Task: estimate the DFT (r2SCAN) result for Rh5IrPd2 (I4/mmm, no. 139).
Answer: principal component of the electric field gradient at the palladium site 1.78 ×10²¹ V/m², asymmetry parameter of the electric field gradient at Pd 0.00, magnitude of CQ(Pd) 28.3 MHz and highest ν_NQR(Pd) 8.50 MHz

Task: estimate the r2SCAN+rVV10 result for Rb2BaMgBi2 (Pmc21).
Answer: principal component of the electric field gradient at the barium site 5.39 ×10²¹ V/m², asymmetry parameter of the electric field gradient at Ba 0.01, magnitude of CQ(Ba) 30.8 MHz, highest ν_NQR(Ba) 15.4 MHz, principal component of the electric field gradient at the magnesium site -0.69 ×10²¹ V/m² and asymmetry parameter of the electric field gradient at Mg 0.57

Q: What does r2SCAN+U give for BiCuCr2O8 (I-4m2, no. 119)?
A: The principal component of the electric field gradient at the bismuth site is 12.2 ×10²¹ V/m², the asymmetry parameter of the electric field gradient at Bi is 0.00, the magnitude of CQ(Bi) is 124 MHz, the highest ν_NQR(Bi) is 20.7 MHz, the principal component of the electric field gradient at the copper site is -0.33 ×10²¹ V/m² and the asymmetry parameter of the electric field gradient at Cu is 0.00.

Task: estimate the DFT (r2SCAN) result for K2U3N6 (C2/m, no. 12).
Answer: principal component of the electric field gradient at the potassium site -3.72 ×10²¹ V/m², asymmetry parameter of the electric field gradient at K 0.04, magnitude of CQ(K) 5.42 MHz and highest ν_NQR(K) 2.71 MHz